Computed values

According to HSE06 on r²SCAN geometries, Si-site Mg in the core of the 30° Si-core Shockley partial in SiC (silicon carbide) [#216] (Burgers vector 1/6⟨112⟩, line along ⟨110⟩, glide plane (111), core structure: glide set, with its core atoms paired along the line, one defect per 12.3 Å of line) (remark: the same calculation in r2SCAN missed its lab check in Si) has an E$_b$ to the dislocation (E$_b$ > 0 attractive), E$_F$ at midgap, q$_{core}$ = 0, q$_{bulk}$ = -1 of 2.63 eV, a defect–dislocation interaction energy at defect charge q = 0, with attraction counted as positive of 2.94 eV and a defect–dislocation interaction energy at defect charge q = -2, with attraction counted as positive of 0.96 eV.